Calculated properties

Within r2SCAN, AgAl5Se8 (C2) is found to have a ΔE_f of -0.92 eV per atom.
Within r2SCAN, Na₇Al₃O₈ (P-1) is found to have a ΔE_f of -2.37 eV per atom.
SrEuCmNbO₆ (P-1) was studied in r2SCAN, where its ΔE_f equals -3.26 eV per atom.
Sr₂Pt₄AgGe₃ (P-4m2) was studied in r2SCAN, where its ΔE_f equals -0.74 eV per atom.
Within r2SCAN, Fe₃Si (Immm) is found to have a ΔE_f of -0.18 eV per atom. In the lab, Fe3Si (Fm-3m) shows a formation enthalpy of -93.72 kJ/mol.
La3Pd2Cu (P4/mmm) was studied in r2SCAN, where its ΔE_f equals -0.55 eV per atom.
Within r2SCAN, PdPtB (Pmn2₁) is found to have a ΔE_f of -0.30 eV per atom.
Sc₂CoAg (P4/mmm) was studied in r2SCAN, where its ΔE_f equals -0.32 eV per atom.
Mg₃PtH₆ (Cmc2₁) was studied in r2SCAN, where its ΔE_f equals -0.25 eV per atom.
Within r2SCAN, Ba₃Pd₄Al₄ (Cmcm) is found to have a ΔE_f of -0.69 eV per atom.
MoPd₆Ag (P4/mmm) was studied in r2SCAN, where its ΔE_f equals -0.08 eV per atom.
Within r2SCAN, NbCoNi₄ (F-43m) is found to have a ΔE_f of -0.15 eV per atom.
LaMgAgAu (F-43m) was studied in r2SCAN, where its ΔE_f equals -0.51 eV per atom.
Rh₂AgB (P-3m1) was studied in r2SCAN, where its ΔE_f equals -0.17 eV per atom.
CuMnTaO₆ (P4₂nm) was studied in r2SCAN+U, where its ΔE_f equals -1.95 eV per atom.
Within r2SCAN+rVV10, CsAl₃S₅ (P2₁/c) is found to have a ΔE_f of -1.42 eV per atom.
Ca₅MgAg₆ (Immm) was studied in r2SCAN, where its ΔE_f equals -0.25 eV per atom.
VPd₄Zn (P4/mmm) was studied in r2SCAN, where its ΔE_f equals -0.36 eV per atom.
Cr₃Al (Immm) was studied in r2SCAN, where its ΔE_f equals -0.14 eV per atom.
BaCaSnCl₆ (P-31c) was studied in r2SCAN+rVV10, where its ΔE_f equals -2.28 eV per atom.
Mg₂CuZn (Cmcm) was studied in r2SCAN, where its ΔE_f equals -0.09 eV per atom.
Ta₃NbFe₈ (R3m) was studied in r2SCAN, where its ΔE_f equals -0.07 eV per atom.
Within r2SCAN, KAg2SbS3 (P-1) is found to have a ΔE_f of -0.55 eV per atom.
Within r2SCAN+rVV10, C₁₂H₁₂N₄O₇ (P2₁) is found to have a ΔE_f of -0.28 eV per atom.